Computed values

the reaction Ru(PF3)* → Ru* + PF3* on Ru(0001) precovered with 5.9 P per nm², 1.02 nm² cell by harmonic transition-state theory on rev-vdW-DF2 (remark: this method missed its lab check on clean surfaces' barriers; the surface itself rearranges; the barrier may be too low, as DFT didn't follow the whole path) => log10 of the forward rate constant in s⁻¹ (200 °C) -1.2, log10 of the forward rate constant in s⁻¹ (300 °C) 1.4, log10 of the forward rate constant in s⁻¹ (400 °C) 3.3
bond scission of adsorbed CH3CHCH2 that gives CH3CHCH* and H* on molybdenum (111) by harmonic transition-state theory on r2SCAN+rVV10//rev-vdW-DF2 (remark: the same calculation in rev-vdW-DF2 missed its lab check on barriers) => log10 of the forward rate constant in s⁻¹ (200 °C) 7.2, log10 of the forward rate constant in s⁻¹ (300 °C) 8.3, log10 of the forward rate constant in s⁻¹ (400 °C) 9.0, log10 of the backward rate constant in s⁻¹ (300 °C, per site at unit coverages) 5.4, log10 of the reaction probability per collision from the gas (300 °C) 0.0
surface reaction CH2CCHCH* + O* ⟶ CH2CCHC* + OH* on the Rh(111) slab by harmonic transition-state theory on rev-vdW-DF2 (remark: this method missed its lab check on barriers) => log10 of the forward rate constant in s⁻¹ (200 °C, per site at unit coverages) 0.3, log10 of the forward rate constant in s⁻¹ (300 °C, per site at unit coverages) 2.6, log10 of the forward rate constant in s⁻¹ (400 °C, per site at unit coverages) 4.2, log10 of the backward rate constant in s⁻¹ (300 °C, per site at unit coverages) 4.5